DFT results

trigonal strontium calcium gold phosphide SrCaAu₂P₂ (P3̄m1)
functional: PET-OMAD-S (machine-learned potential)
remark: without LO-TO splitting
highest Γ-point phonon frequency: 248 cm-1

rhombohedral CuGePAs (R3m)
functional: PBEsol
remark: without LO-TO splitting
highest Γ-point phonon frequency: 358 cm-1

cubic In₄Sb₃Bi (P4̄3m), +3% biaxial strain in the (001) plane
functional: MACE-MPA-0 (machine-learned potential)
remark: without LO-TO splitting
highest Γ-point phonon frequency: 164 cm-1

hexagonal lutetium vanadium nitride LuVN₂ (P6₃/mmc)
functional: PBEsol
remark: without LO-TO splitting
highest Γ-point phonon frequency: 705 cm-1

monoclinic CsRbYInO₄ (P2/m)
functional: r²SCAN
remark: without LO-TO splitting
highest Γ-point phonon frequency: 487 cm-1

Cd3SnSe4 (I-42m), -2% uniaxial strain along [100]
functional: HSE06
remark: without LO-TO splitting
highest Γ-point phonon frequency: 171 cm-1

tetragonal cadmium lead phosphide CdPbP₂ (I4̄2d)
functional: PET-OMAD-S (machine-learned potential)
remark: without LO-TO splitting
highest Γ-point phonon frequency: 298 cm-1

cubic barium oxide Ba₄O₃ (P4̄3m), +3.6% biaxial strain in the (111) plane
functional: MACE-MPA-0 (machine-learned potential)
remark: without LO-TO splitting
highest Γ-point phonon frequency: 287 cm-1

CsLiI2 (P4/nmm), -3% uniaxial strain along [001]
functional: r²SCAN
remark: without LO-TO splitting
highest Γ-point phonon frequency: 339 cm-1

Y2CuIn (Fm-3m)
functional: PBEsol
remark: without LO-TO splitting
highest Γ-point phonon frequency: 154 cm-1

monoclinic calcium lead oxide Ca₂Pb₃O₈ (C2/m), at 15 GPa
functional: r²SCAN
remark: without LO-TO splitting
highest Γ-point phonon frequency: 629 cm-1

trigonal cadmium zinc selenide CdZn₂Se₃ (P3m1), at 1.5 GPa
functional: r²SCAN
remark: without LO-TO splitting
highest Γ-point phonon frequency: 236 cm-1